Calculated properties

MgMn2O8, Re substituting for Mn (Re_Mn) in a sheet, substituted fraction x = 1/6 | r²SCAN (remark: doubtful) | E_vac − E_CBM 6.63 eV
CsAgBr2, (100) film, ~10 Å thick, outermost Ag replaced by Li | HSE | E_vac − E_CBM 2.10 eV
CuNb2O6, (100) film, thickness t ≈ 11 Å (ordered-cell indices), S substitution at the outermost O sites | r²SCAN (remark: doubtful) | E_vac − E_CBM 6.01 eV
Ca3STe2 [P-3m1], (11-20) face, 8.6 Å thick film | SCAN+rVV10 | E_vac − E_CBM 2.50 eV
YNbO4 [P2/c], (010) face, 10.8 Å thick film | BEEF-vdW | E_vac − E_CBM 4.02 eV
Ba4AsSe2 [Cmcm], (110) face, 8.7 Å thick film | LDA | E_vac − E_CBM 0.79 eV
MgCd2Se3 [P-3m1], (10-10) face, 3.4 Å thick film | HSE | E_vac − E_CBM 4.17 eV
Cu2SiS3 [Imm2], (100) face, 10.9 Å thick film | r²SCAN | E_vac − E_CBM 4.69 eV
CsSrSbBr6 [P312], (11-20) face, 3.8 Å thick film | LDA (remark: doubtful: the cells may differ in a second way, such as a distortion that only some of them made, so their differences needn't come from the stated change) | E_vac − E_CBM 4.18 eV
MgGeN2 [I-42d], (110) surface, 5.0 Å film | rev-vdW-DF2 | E_vac − E_CBM 3.85 eV
cubic K2GeF6, (110) face, 11.6 Å thick film | HISS | E_vac − E_CBM 1.43 eV
Na2ZnSiSe4 [I-4], (100) face, 16.6 Å thick film | vdW-DF3-opt1 | E_vac − E_CBM 3.76 eV